compound, case, method, d_min(O_ads-Si_surf) [Å], largest Δd(O-H) on adsorption [Å]
clean beta-phase Si3N4(10-10) substrate after OH adsorption, "coverage 0.76 per nm², intact", r2SCAN+rVV10, 1.62, -0.012